Calculated properties

Calculations on Nb2WMoCo8 (space group P3m1) with SevenNet-l3i5 (machine-learned potential) yield a shear modulus (Hill average) of 76.82 GPa, a Young's modulus (Hill average) of 208.5 GPa, an elastic constant C11 of 369.2 GPa, an elastic constant C12 of 184.1 GPa, an elastic constant C13 of 181.4 GPa and an elastic constant C33 of 361.5 GPa.